Simulation summary

crystal, symmetry, theory, result
GaSeS, Pmna, PET-MAD-S 1.6 (machine-learned potential), volume 24.1 Å³ per atom
SnGe5Se5Te, P3m1, BEEF-vdW, calculated smallest direct gap 0.744 eV